* bare TiN(100), surface Ti atom (bonded to 5 N, and to O of the adsorbate; 0.1 Å below the adsorbate-free surface's top heavy atom; one of 3 alike) beside intact adsorbed tricarbonyl(1,3-cyclohexadiene)ruthenium, coverage 0.86 per nm²: PBEsol ΔSCF on r2SCAN+rVV10 geometries (remark: its lab check passed, but had no case like this) core-level Ti 2p3/2 binding-energy shift (relative to the substrate's own line) 0.14 eV
* vacancy-compensated Ba-doped ZrO$_2$ (monoclinic, P21/c) with 3.12% Ba on cation sites and 1.56% vacancies on O sites, in-plane lattice fixed to the polar phase's (001) plane at 0% biaxial strain, most stable orientation of this phase, one Zr$_{31}$BaO$_{63}$ special quasirandom structure: HSE06 on r2SCAN+rVV10 geometries (remark: not checked against measurements) energy relative to the polar Pca21 film -38.3 meV per formula unit
* gas-phase reaction Al(OMe)3 + H2S → Al(OMe)2(SH) + MeOH: ωB97M(2)//PBE0-D3(BJ) (remark: not checked against measurements; the saddle lies below the separated products; the reactants first form a complex; the barrier from the reactants' complex may be much higher) activation enthalpy at 298 K (one step, from separated reactants) -15.9 kJ/mol
* AlF$_3$/Mo(110) adsorption system: detailed balance with unit sticking on RPBE//rev-vdW-DF2 (remark: the same calculation in rev-vdW-DF2 missed its lab check on binding energies) log10 of the desorption rate constant in s⁻¹ (200 °C) 3.3, log10 of the desorption rate constant in s⁻¹ (300 °C) 5.5, log10 of the desorption rate constant in s⁻¹ (400 °C) 7.0
* polar orthorhombic HfO$_2$ (space group 29) with cation-site Pb at 9.38% and compensating O vacancies on 4.69% of the O sublattice, 0 GPa, Hf$_{29}$Pb$_3$O$_{61}$ quasirandom supercell, single configuration, single domain, 1-axis on the long axis, 3-axis on the polarization vector as defined from cubic fluorite: LDA (remark: not checked against measurements) piezoelectric constant e33 -1.56 C/m², piezoelectric constant e31 -1.52 C/m², piezoelectric constant e32 -1.95 C/m², piezoelectric constant e15 -0.20 C/m², piezoelectric constant e24 0.59 C/m²
* NO on Se's site in free-standing monolayer 2H-WSe2: HSE06 (remark: not checked against measurements) formation energy when neutral (from N2 gas, O2 gas and solid Se) 1.54 eV
* hydroxylated (101) surface of α-cristobalite SiO$_2$, 4.9 OH nm⁻², all single silanols, reaction O-AlCl2* + H2O → O-AlCl(OH)* + HCl (co-reactant's ligand exchange; following O-H* + AlCl3 → O-AlCl2* + HCl; the grafted Al is bonded to one O and one OH of the surface), lateral cell area of 1.63 nm²: r2SCAN+rVV10 length of the new Al-O bond in the product 1.73 Å
* wurtzite AlN (P63mc), Ba on Al's site: DD-RSH-CAM distance from the Ba atom to its nearest neighbour, N (charge +2) 2.35 Å, displacement of the Ba atom from the lattice site (charge +2) 0.14 Å, distance from the Ba atom to its nearest neighbour, N (charge +1) 2.34 Å, displacement of the Ba atom from the lattice site (charge +1) 0.18 Å, distance from the Ba atom to its nearest neighbour, N (charge 0) 2.35 Å, displacement of the Ba atom from the lattice site (charge 0) 0.17 Å
* LaAu (Pnma), r2SCAN structure, axes b < c < a: HSE06 + Boltzmann transport with a constant mean free path (remark: the same calculation in r2SCAN missed its lab check; a component's sign depends on the scattering that is assumed) ordinary weak-field Hall coefficient at 295 K (negative if electron-like) (field along a) -2.46 ×10⁻¹⁰ m³/C, ordinary weak-field Hall coefficient at 295 K (negative if electron-like) (field along b) -2.11 ×10⁻¹⁰ m³/C, ordinary weak-field Hall coefficient at 295 K (negative if electron-like) (field along c) -7.54 ×10⁻¹⁰ m³/C, ordinary weak-field Hall coefficient at 295 K (negative if electron-like) (averaged over directions) -4.04 ×10⁻¹⁰ m³/C
* Ru(0001)-(1×1)-H with H in all fcc hollows, surface Ru atom (bonded to 2 H and 9 Ru, and to O of the adsorbate; level with the adsorbate-free surface's top heavy atom; one of 3 alike) beside reacted O2 (turned into HO2 (with H from the slab, on Ru)), surface concentration Γ = 0.99 nm⁻²: RPBE ΔSCF on r2SCAN+rVV10 geometries (remark: other products may be lower) core-level Ru 3d5/2 binding energy (from the Fermi level, calibrated to one measured line) 280.01 eV, core-level Ru 3d5/2 binding-energy shift (relative to the substrate's own line) 0.01 eV
* gaseous Si(iBu)F3⁺, doublet, cation of: trifluoro(isobutyl)silane: ωB97X-D3(BJ) zero-point energy 3.489 eV
* InGaZnO$_4$ (P2/m, monoclinic), substitutional cobalt impurity at the gallium site (CoGa), Ga and Zn ordered in rows, charge 0, spin 2, about Cs symmetry, nucleus: Zn with 4 O at 1.98 to 2.01 Å, 3.34 Å from the atom with the most spin, mean of 2 alike: r2SCAN on HSE06 geometries quadrupole coupling eQVzz/h of ⁶⁷Zn -5.92 MHz, net spin on the atom (in its Voronoi cell) 0.010 electrons
* IrAl (Pm-3m, cubic), freestanding (110) thin film (t = 1.06 nm), 5 atomic layers thick, top surface covered by an ordered hydrogen overlayer at 7.9 atoms nm⁻², T = 300 K, current ∥ [001]: r2SCAN (remark: not checked against measurements) ballistic conductance per width 8.51 G₀/nm, ballistic conductance per cross-sectional area 0.623 ×10¹⁵ S/m², ratio to the bulk's ballistic conductance per area 1.93, ratio to the bulk's conductivity (at the same constant relaxation time) 1.92, ratio to the clean film's ballistic conductance (along the same crystal direction) 0.788
* amorphous In-Ga-Zn oxide (In:Ga:Zn = 5:1:6), O atom (bonded to 1 In and 3 Zn; 3.48 Å from the defect) at an O vacancy (charge +2; the missing O was bonded to 2 In and 2 Zn; nearest metals In at 2.5 Å, Zn at 2.6 Å, Zn at 2.6 Å, Zn at 2.6 Å and In at 2.7 Å): HSE06 on r2SCAN geometries (remark: such values missed their lab check; a learned potential made the glass) quadrupole coupling C_Q of ¹⁷O 1.21 MHz
* CuAl$_2$ (I4/mcm, tetragonal), slip along [001] on the (110) plane, slip between atomic layers separated by 1.35 Å: RPBE on r2SCAN geometries (remark: not checked against measurements) unstable stacking fault energy (relaxed only along the normal) 621 mJ/m²
* Ir (Fm-3m, cubic), substitutional Au on the Ir site at the 1/2⟨110⟩ edge dislocation, b = 1/2⟨110⟩, line direction ⟨112⟩, slip plane (111), defect spacing of 9.4 Å along the line: RPBE on PBEsol geometries (remark: the same calculation in r2SCAN missed its lab check in other metals) binding energy to the dislocation (positive if they attract) 0.89 eV
* diamond cubic Si (Fd-3m), interstitial Re, charge 0, spin 1/2, about D2 symmetry, nucleus: Re with 10 Si at 2.45 to 2.73 Å, part of the defect and with the most spin: DD-PBE0 on HSE06 geometries (remark: transition-metal guests' couplings missed their lab check; sensitive to the k-mesh; the orbital term is left out, and may be large) isotropic ¹⁸⁷Re hyperfine coupling a -70.2 MHz, axial ¹⁸⁷Re hyperfine coupling b (A∥ = a + 2b) -50.8 MHz
* CH$_3$N(CH$_3$)CH$_2$C(CH$_3$)(O)O* + O* -> CH$_3$N(CH$_3$)CHC(CH$_3$)(O)O* + OH* on Cu (111): RPBE//rev-vdW-DF2 activation barrier from the separately adsorbed reactants 0.80 eV
* the gas-phase dissociation TiF2(OH) → TiF2 + OH: r2SCAN-D4//ωB97X-D3(BJ) (remark: not checked against measurements) bond dissociation energy at 0 K 5.19 eV
* cubic AlP, substitutional iron impurity at the aluminum site (FeAl): DD-RSH-CAM (remark: this method missed its lab check on levels) zero phonon line (hole capture at charge -1) 1.35 eV, relaxation energy (hole capture at charge -1) 0.20 eV, mean phonon energy (hole capture at charge -1) 51 meV, lower bound on the Huang Rhys factor (hole capture at charge -1) 3.9, classical barrier to nonradiative capture (hole capture at charge -1) 1.68 eV, emission peak if radiative (hole capture at charge -1) 1.15 eV
* YAl$_3$N$_4$ (Cm, monoclinic), substitutional tungsten impurity at the aluminum site (WAl), ordered alloy, Wyckoff position 2a, coordinated by 4 N at an average distance of 1.96 Å: DD-RSH-CAM zero phonon line (hole capture at charge +2) 2.31 eV, relaxation energy (hole capture at charge +2) 0.87 eV, mean phonon energy (hole capture at charge +2) 74 meV, lower bound on the Huang Rhys factor (hole capture at charge +2) 11.9, classical barrier to nonradiative capture (hole capture at charge +2) 0.59 eV, emission peak if radiative (hole capture at charge +2) 1.44 eV
* MoP (P-6m2, hexagonal), isolated [10-10] nanowire with a diameter of 1.2 nm, made, 44 atoms per unit cell, composition Mo$_{22}$P$_{22}$: PBEsol on rescaled r2SCAN geometries (remark: not checked against measurements) excess energy over the bulk crystal (0 K) 0.809 eV/atom, excess energy per nominal surface area (0 K) 2.74 J/m²
* In–N hydrolysis (cluster: In(OH)$_2$(H$_2$O)-NHIn(OH)$_2$(H$_2$O), model for: InN, reagent and solvent: water), hydrolysis in pure H₂O, 3 explicit waters in addition to the reactants: r2SCAN-D4/SMD//B3LYP-D4 (remark: this method missed its lab check; includes the metal's uptake of water; the metal may hold too few waters; forms with a further bridge, which can be much lower, were left out) Gibbs energy of the reactant complex relative to the separated reactants (25 °C) -45.3 kJ/mol, Gibbs energy of the transition state relative to the separated reactants (In-N breaks, 25 °C) 14.4 kJ/mol, Gibbs energy of the product complex relative to the separated reactants (25 °C) -40.5 kJ/mol
* alpha-Al$_2$O$_3$ (R-3c, rhombohedral), substitutional tin impurity at the aluminum site (SnAl), charge 0, spin 1/2, about C3 symmetry, nucleus: Al with 6 O at 1.85 to 2.01 Å, 4.94 Å from the atom with the most spin, mean of 3 alike: PBEsol on HSE06 geometries (remark: this charge is never the stable one; the isotropic part lacks core polarization) isotropic ²⁷Al hyperfine coupling a 5.54 MHz, axial ²⁷Al hyperfine coupling b (A∥ = a + 2b) 0.22 MHz